Calculated properties

| Compound | System | Method | Remark | Rice-Wang change in the work of separation per solute atom (negative if embrittling) (solute at its most stable site on either fracture surface) [eV] |
|---|---|---|---|---|
| Ge at the fcc Cu Σ5 (210)[001] symmetric tilt GB | A = 0.86 nm² per solute | DFT-PBEsol | only its sign in r2SCAN was checked against measurements | -0.51 |
| C at the bcc Mo Σ9 (114)[1-10] symmetric tilt GB | A = 0.84 nm² per solute | RPBE | only its sign in r2SCAN was checked against measurements | 0.32 |